Calculated properties

DFT-r2SCAN predicts that SrPd2SnBi (P4/nmm) has an average atomic basin volume of strontium from Bader analysis of 20.1 Å³, an average atomic basin volume of palladium from Bader analysis of 23.8 Å³, an average atomic basin volume of tin from Bader analysis of 24.6 Å³ and an average atomic basin volume of bismuth from Bader analysis of 28.9 Å³.
DFT-r2SCAN gives FePdSb4 (P2/m) an average atomic basin volume of iron from Bader analysis of 13.3 Å³, an average atomic basin volume of palladium from Bader analysis of 19.3 Å³ and an average atomic basin volume of antimony from Bader analysis of 24.9 Å³.
DFT-r2SCAN gives Mg2Pt5Cu (I4/mmm) an average atomic basin volume of magnesium from Bader analysis of 4.9 Å³, an average atomic basin volume of platinum from Bader analysis of 19.3 Å³ and an average atomic basin volume of copper from Bader analysis of 12.3 Å³.
DFT-r2SCAN predicts that V2IrSi (Immm) has an average atomic basin volume of vanadium from Bader analysis of 10.0 Å³, an average atomic basin volume of iridium from Bader analysis of 19.4 Å³ and an average atomic basin volume of silicon from Bader analysis of 11.9 Å³.
r²SCAN+rVV10 gives Rb2ZnP2Se6 (P-1) an average atomic basin volume of rubidium from Bader analysis of 29.0 Å³, an average atomic basin volume of zinc from Bader analysis of 14.2 Å³, an average atomic basin volume of phosphorus from Bader analysis of 14.7 Å³ and an average atomic basin volume of selenium from Bader analysis of 35.3 Å³.
r²SCAN+rVV10 predicts that holmium sesquiselenide (Fddd) has an average atomic basin volume of holmium from Bader analysis of 15.8 Å³ and an average atomic basin volume of selenium from Bader analysis of 35.7 Å³.
DFT-r2SCAN predicts that TiCu3Zn9 (C2/m) has an average atomic basin volume of titanium from Bader analysis of 12.8 Å³, an average atomic basin volume of copper from Bader analysis of 12.9 Å³ and an average atomic basin volume of zinc from Bader analysis of 14.0 Å³.
DFT-r2SCAN gives Ag3InF6 (P21/c) an average atomic basin volume of silver from Bader analysis of 18.7 Å³, an average atomic basin volume of indium from Bader analysis of 11.0 Å³ and an average atomic basin volume of fluorine from Bader analysis of 13.5 Å³.